## InGa2AlO6 [R3, rhombohedral]
PBE results
lattice constant a: 5.143 Å
lattice constant c: 13.65 Å
density: 6.009 g/cm³
mean distance to the nearest neighbour: 1.953 Å
shortest distance from In to its first shell of neighbours: 2.103 Å
longest distance from In to its first shell of neighbours: 2.292 Å

## β-SbO2 [C2/c], +3% uniaxial strain along [100]
PBEsol results
longest distance from Sb to its first shell of neighbours: 2.224 Å
mean transverse strain: -0.595 %